| formula | space group | theory | remark | B/G | P-wave velocity V_P [km s⁻¹] | shear wave velocity [km s⁻¹] | v_m [km s⁻¹] | Debye characteristic temperature [K] | theoretical minimum κ_L [W m⁻¹ K⁻¹] |
|---|---|---|---|---|---|---|---|---|---|
| monoclinic BaB4O6F2 | Cc | r2SCAN | - | 1.85 | 4.85 | 2.72 | 3.02 | 367 | 0.95 |
| Y3Mg3RhPt2 | P-62m | r2SCAN | metallic, and in good metals electrons carry most of the heat | 3.07 | 4.19 | 1.99 | 2.24 | 242 | 0.60 |
| monoclinic Nb3Te4S2 | C2/m | r2SCAN+rVV10 | metallic, and in good metals electrons carry most of the heat | 1.43 | 3.32 | 2.00 | 2.21 | 226 | 0.48 |
| orthorhombic V2O6As | P212121 | r2SCAN+U | - | 1.75 | 6.97 | 3.97 | 4.41 | 589 | 1.7 |
| orthorhombic MoV2B4 | Immm | r2SCAN | metallic, and in good metals electrons carry most of the heat | 1.30 | 9.76 | 6.01 | 6.63 | 955 | 2.8 |
| rhombohedral IrFe8Zr3 | R3m | r2SCAN | metallic, and in good metals electrons carry most of the heat | 1.84 | 5.56 | 3.12 | 3.47 | 426 | 1.1 |
| tetragonal AgKF4 | I4/mcm | r2SCAN | - | 2.87 | 3.33 | 1.62 | 1.83 | 214 | 0.57 |
| defect chalcopyrite Ga2ZnTe4 | I-4 | r2SCAN+rVV10 | - | 1.62 | 3.48 | 2.02 | 2.25 | 215 | 0.43 |
| cubic Ba4P2S | Fd-3m | r2SCAN+rVV10 | - | 5.77 | 3.20 | 1.20 | 1.36 | 117 | 0.26 |
| orthorhombic Ga4Ni5La2 | Fmmm | r2SCAN | metallic, and in good metals electrons carry most of the heat | 2.76 | 4.55 | 2.25 | 2.52 | 293 | 0.77 |
| tetragonal Al4PtFe3 | P4/mmm | r2SCAN | metallic, and in good metals electrons carry most of the heat | 1.57 | 5.77 | 3.39 | 3.75 | 478 | 1.3 |
| tetragonal RuCaSi3 | I4mm | r2SCAN | metallic, and in good metals electrons carry most of the heat | 3.82 | 5.85 | 2.58 | 2.91 | 336 | 0.92 |